formula	space group	method	elastic constant C44 [GPa]	highest zone-centre vibration of the computed cell [cm⁻¹]	Poisson's ratio (Hill average)	longitudinal speed of sound in a polycrystal [km/s]	transverse speed of sound in a polycrystal [km/s]	elastic Debye temperature [K]
TlInBr3	R3, rhombohedral	PET-OMAD-S (machine-learned potential)	9.09	157.3	0.366	2.177	1.000	102.2